Simulation summary

We ran r2SCAN+rVV10 on a surface Ru atom (bonded to 9 Ru, and to Cl of the adsorbate; level with the adsorbate-free surface's top heavy atom; one of 3 alike) beside reacted HCl (split into Cl (on Ru) and H (on Ru)) on bare (0001)-oriented ruthenium surface (coverage 0.99 per nm²) (remark: other products may be lower) and found that its shortest Ru–Ru bond length is 2.58 angstrom, its max. Ru-Ru bond distance is 2.73 angstrom and its ruthenium–chlorine bond distance to the adsorbate is 2.46 angstrom.